compound & space group & system & functional & remark & result \\
\hline
TiAl$_3$ & I4/mmm, #139 & Pt dissolved, rich limits set by the pure elements or spontaneous vacancies, ignoring other compounds & optB86b-vdW on r²SCAN geometries & the same calculation in r2SCAN missed its lab check; this route is in doubt & equilibrium E$_a$ for Al-vacancy-assisted diffusion from the ground-state site, Ti-rich 2.91 eV; Q (V_Al mechanism, equilibrium, Al-rich, from the most stable site) 4.13 eV \\
CuAl$_2$ & I4/mcm, #140 & Mg dissolved, rich limits set by the pure elements or spontaneous vacancies, ignoring other compounds & RPBE on r²SCAN geometries & the same calculation in r2SCAN missed its lab check; this route is in doubt & equilibrium E$_a$ for Al-vacancy-assisted diffusion from the ground-state site, Cu-rich 1.55 eV; Q (V_Al mechanism, equilibrium, Al-rich, from the most stable site) 1.77 eV \\
Al$_3$Sc & Pm$\bar{3}$m, #221 & Co dissolved, rich limits set by the pure elements or spontaneous vacancies, ignoring other compounds & optB86b-vdW on r²SCAN geometries & the same calculation in r2SCAN missed its lab check & Q (V_Al mechanism, equilibrium, Al-rich, from the most stable site) 2.97 eV; equilibrium E$_a$ for Al-vacancy-assisted diffusion from the ground-state site, Sc-rich 2.33 eV \\
NiAl & Pm$\bar{3}$m, #221 & Fe dissolved, rich limits set by the pure elements or spontaneous vacancies, ignoring other compounds & RPBE on r²SCAN geometries & the same calculation in r2SCAN missed its lab check & equilibrium E$_a$ for Al-vacancy-assisted diffusion from the ground-state site, Ni-rich 2.79 eV; Q (V_Al mechanism, equilibrium, Al-rich, from the most stable site) 5.29 eV \\